BrNdO (space group #129) was studied in PBEsol+SOC (remark: doubtful: the differences between the cells may be largely numerical noise or rounding), where its net magnetic moment equals 0.98 μB per atom.
Within DFT (LDA), the (11-20) surface of NaCrSe2 (space group R3m) (5.6 Å film) is found to have a net magnetic moment of 0.75 μB per atom.
The (010) surface of Ag2Cr2SiS6 (space group C2/m) (5.1 Å film) was studied in DFT-r2SCAN (remark: not the ground state), where its net magnetic moment equals 0.55 μB per atom.
Within DFT-r2SCAN, the (100) La2Mn2O3Se2 surface (space group #139) (6.0 Å film) (remark: not the ground state) is found to have a net magnetic moment of 1.10 μB per atom.
Within DFT-PBEsol, the (11-20) surface of Mn2IrN (space group P-6m2) (4.0 Å film) (remark: doubtful: the cell isn't fully relaxed) is found to have a net magnetic moment of 1.18 μB per atom.
the (110) LiMgPdSn-type CoFeSnTi surface (6.3 Å film) was studied in r2SCAN+rVV10 (remark: doubtful), where its net magnetic moment equals 0.79 μB per atom.
Within DFT-r2SCAN, a slab cut parallel to the (10-11) plane of FeSn (about 8 Å thick, with Pb for the outermost Sn) is found to have a net magnetic moment of 1.33 μB per atom.
A free-standing 2D crystal of S4Te2VZr2 (space group #8) (2 layers) was studied in HSE06+D3(BJ), where its net magnetic moment equals 0.20 μB per atom.
the (11-20) Co2Ni4Pd surface (space group #166) (6.3 Å film) was studied in DFT (LDA), where its net magnetic moment equals 0.96 μB per atom.
CrGaSe3 (space group #36) was studied in SOGGA, where its net magnetic moment equals 0.60 μB per atom.
Within DFT-r2SCAN, the (001) surface of V4AgS8 (space group I-4m2) (9.6 Å film) is found to have a net magnetic moment of 0.41 μB per atom.
Within DFT-r2SCAN, the (010) Fe2Ni4Pt surface (space group #8) (3.9 Å film) is found to have a net magnetic moment of 1.43 μB per atom.
Within BEEF-vdW, Ga4V (space group #229) is found to have a net magnetic moment of 0.12 μB per atom.
Within HSE06+D3(BJ), S4Se2Sn2V (space group #12) is found to have a net magnetic moment of 0.11 μB per atom.
Within DFT-HSE06, the (110) surface of inverse Heusler Mn2CoGa (space group F-43m) (4.0 Å film) is found to have a net magnetic moment of 2.49 μB per atom.
Within BEEF-vdW, the (001) GeMnSc surface (space group #129) (13.4 Å film) is found to have a net magnetic moment of 0.71 μB per atom.
GdRuO4 (space group P21/c) was studied in MS-B86bl (remark: not the ground state), where its net magnetic moment equals 1.25 μB per atom.
Within DFT-r2SCAN, DyFe4Si2 (space group P42/mnm) is found to have a net magnetic moment of 1.84 μB per atom.
The (100) surface of Co3Si (space group I4/mmm) (3.5 Å film) was studied in PBEsol+SOC, where its net magnetic moment equals 1.04 μB per atom.
CoMgO6Y2 (space group #148) was studied in DFT-HSE06, where its net magnetic moment equals 0.10 μB per atom.
A slab cut parallel to the (010) plane of CoNi3Pt3 (about 7 Å thick (on the ordered crystal's own axes), with Pd for the outermost Pt) was studied in BLYP, where its net magnetic moment equals 0.72 μB per atom.
Within DFT-r2SCAN, RuFe2Al3 (space group P4/mmm) is found to have a net magnetic moment of 0.52 μB per atom.
Within r2SCAN+rVV10, the (100) Ga2MnO8W surface (space group #65) (9.5 Å film) is found to have a net magnetic moment of 0.25 μB per atom.
Within DFT (LDA), AlCrGa2O6 (space group #146) is found to have a net magnetic moment of 0.30 μB per atom.
hexagonal perovskite Cl3CoRb (space group #194) was studied in DFT-r2SCAN, where its net magnetic moment equals 0.60 μB per atom.
Within optB88-vdW, CuO6RuSr2 (space group #146) is found to have a net magnetic moment of 0.10 μB per atom.
Within HISS, a slab cut parallel to the (001) plane of SnSr2 (about 10 Å thick, with Eu for the outermost Sr) is found to have a net magnetic moment of 1.17 μB per atom.
Within DFT-PBEsol, CoFeNi5Pt (space group #71) is found to have a net magnetic moment of 1.01 μB per atom.
Within DFT-PBEsol, As4Nb3Te4V (space group #5) is found to have a net magnetic moment of 0.09 μB per atom.
Mo2InGaO8 (space group C2) was studied in DFT-HSE06, where its net magnetic moment equals 0.17 μB per atom.
Al6MoNb (space group #12) was studied in DFT (LDA), where its net magnetic moment equals 0.03 μB per atom.
Within DFT-PBEsol, MoO4Sm (space group #141) is found to have a net magnetic moment of 0.99 μB per atom.